* Ba2Pt3ZnGa4 [P-4m2, no. 115]: DFT-r2SCAN width of the photon-energy range with hyperbolic dispersion 0.00 eV, interband ε_2 averaged over 800–2500 nm 36
* Mg6Ni2Ga [Immm, no. 71]: DFT-r2SCAN ratio of absorption cross-section to particle volume for a small sphere suspended in water at wavelengths of 400 to 700 nm 13 μm²/μm³, ratio of absorption cross-section to particle volume for a small sphere suspended in water at wavelengths of 700 to 1350 nm 3.9 μm²/μm³
* LiYbO2 [I4_1/amd, no. 141]: r2SCAN shifted to the HSE06 gap ordinary refractive index at 589 nm 1.80, real part of the refractive index for E ∥ c at 589 nm 1.78
* RbBiF6 [P4_2/mcm, no. 132]: DFT-r2SCAN electron effective mass 1.60 m_e
* MnV2Se4S2 [R3m, no. 160]: r2SCAN+rVV10 average partial charge on manganese by Bader partitioning 1.26 e, average partial charge on vanadium by Bader partitioning 1.36 e, average partial charge on selenium by Bader partitioning -0.67 e, average partial charge on sulfur by Bader partitioning -0.64 e
* BaMn3Fe3O11 [Cmcm]: DFT-HSE06 computed band-gap energy 2.02 eV
* LaNi4Ge2 [I4/mcm, no. 140]: DFT-r2SCAN ħω_p 3.34 eV, √⟨v_F²⟩ 3.44 ×10⁵ m/s, ρλ 15.9 ×10⁻¹⁶ Ω m², lowest free-carrier plasma energy 2.98 eV, maximum plasma frequency 3.96 eV, ρ_0λ along the best axis 11.7 ×10⁻¹⁶ Ω m²
* Ag3IF2 [C2/m]: DFT-r2SCAN effective mass m_n* for electrons 5° away from [10−1] 0.27 m_e, b-axis electron effective mass 0.30 m_e, electron effective mass m_e* at 25° from the (001) normal 0.35 m_e
* Ca2ZnIn8 [P4/mmm, no. 123]: DFT-r2SCAN reflectivity for light of wavelength 450 nm 77 %, reflectivity for light of wavelength 550 nm 77 %, reflectivity for light of wavelength 633 nm 81 %, reflectivity for light of wavelength 650 nm 82 %
* Cu4TeSeS2 [I-4, no. 82]: DFT-r2SCAN mean Bader basin volume V_Bader of Cu 13.8 Å³, mean Bader basin volume V_Bader of Te 31.1 Å³, mean Bader basin volume V_Bader of Se 25.9 Å³, mean Bader basin volume V_Bader of S 22.5 Å³
* CsCN3O6 [P2_1/c, no. 14]: r2SCAN shifted to the HSE06 gap refractive index at 589 nm for light polarized nearly perpendicular to the ab plane 1.75, index of refraction along b at a wavelength of 589 nm 1.82, index of refraction at 589 nm along a principal axis tilted 7° from a 1.99
* Zr2ZnB2 [Cmmm, no. 65]: DFT-r2SCAN formation energy per atom -0.76 eV per atom
* LiICl4 [P2_1/c, no. 14]: r2SCAN+rVV10 electron effective mass 0.83 m_e
* FeRu5 [Amm2, no. 38], Ru-99 Mossbauer data: DFT-r2SCAN ⟨δ⟩ relative to Ru metal 0.04 mm/s
* HfTiGe4 [Amm2, no. 38]: DFT-r2SCAN second-order elastic constant C44 72.7 GPa, second-order elastic constant C55 80.5 GPa, second-order elastic constant C66 101 GPa
* Ca2NiAu3Al4 [P-4m2, no. 115]: DFT-r2SCAN ħω_p 4.81 eV, √⟨v_F²⟩ 6.11 ×10⁵ m/s, ρλ 13.5 ×10⁻¹⁶ Ω m², lowest free-carrier plasma energy 2.57 eV, maximum plasma frequency 5.61 eV, ρ_0λ along the best axis 10.1 ×10⁻¹⁶ Ω m²
* Y5Au4Ga [P4/mmm]: DFT-r2SCAN number of 4p electrons per gallium atom in filled states 2.4, occupied Ga 4p band centre relative to E_F -2.03 eV
* CuSbOS [P4/nmm]: DFT-r2SCAN average partial charge on copper by Bader partitioning 0.48 e, average partial charge on antimony by Bader partitioning 1.80 e, average partial charge on oxygen by Bader partitioning -1.28 e, average partial charge on sulfur by Bader partitioning -1.00 e
* RbCuAsCl6 [C2, no. 5]: r2SCAN+U+rVV10 number of 4p electrons per rubidium atom in filled states 6.0, mean energy of the filled rubidium 4p states measured from the valence band edge -9.13 eV, number of 3d electrons per copper atom in filled states 9.3, mean energy of the filled copper 3d states measured from the valence band edge -3.73 eV, number of 4s electrons per arsenic atom in filled states 1.9, mean energy of the filled arsenic 4s states measured from the valence band edge -8.95 eV
* Zr2TaIn [P4/mmm, no. 123]: DFT-r2SCAN ε_2^inter(0.5 eV) 41, ε_2^inter(0.75 eV) 33, ε_2^inter(1 eV) 25, ε_2^inter(1.25 eV) 19, ε_2^inter(1.5 eV) 18, ε_2^inter(2 eV) 18
* PbRuF6 [P-1]: DFT-r2SCAN electron effective mass 9.50 m_e
* RhAuAl2 [P4/mmm]: DFT-r2SCAN computed E_g^SOC 0.00 eV
* C8H10BrN3O2 [Cc]: r2SCAN+rVV10 shifted to the HSE06 gap refractive index at 41° from [001] at a wavelength of 589 nm 1.69, index of refraction at 589 nm along a principal axis tilted 21° from a 1.90, index of refraction along b at a wavelength of 589 nm 1.95
* InSiO3 [P-31m, no. 162]: r2SCAN shifted to the HSE06 gap direct-transition absorption onset at α = 1 × 10⁴ cm⁻¹ 4.38 eV, computed optical absorption onset relative to E_g 0.02 eV, direct-transition absorption onset at α = 10 × 10⁴ cm⁻¹ 5.26 eV, coefficient of direct absorption for 589 nm light 0.00 per μm, theoretical maximum power conversion efficiency of a 0.5 μm thick solar cell from direct absorption 0.0 %
* Cs2CeGdS4 [P-3m1, no. 164]: r2SCAN+rVV10 max. atomic-sphere spin moment m_s 6.97 μB
* Ba2CuZn2P3 [P63/mmc]: DFT-r2SCAN band gap pressure coefficient -25.8 meV/GPa, computed V(dE_g/dV) 1.66 eV, computed derivative of the smallest direct gap with respect to ln V -2.20 eV, bulk modulus 64.4 GPa
* CaZnF4 [I4_1/a, no. 88]: DFT-HSE06 computed band-gap energy 7.76 eV
* Sr2GaGeSe5 [Cmc2_1, no. 36]: r2SCAN+rVV10 computed band-gap energy 0.00 eV
* Sr4CaYCu4Ga2O14 [C2, no. 5]: DFT-r2SCAN second-order elastic constant C44 64.6 GPa, second-order elastic constant C55 58.2 GPa, second-order elastic constant C66 55.0 GPa, second-order elastic constant C15 -2.3 GPa, second-order elastic constant C25 -2.3 GPa, second-order elastic constant C35 -6.7 GPa
* Fr4CrPo4 [I-42m, no. 121]: r2SCAN+rVV10 atomic volume 52.5 A^3/atom
* SrLa2Ag2 [P4/mbm, no. 127]: DFT-r2SCAN D(E_F) 1.28 per eV per atom
* Rb2KHfOF5 [I4mm, no. 107]: DFT-r2SCAN atomic volume 19.0 A^3/atom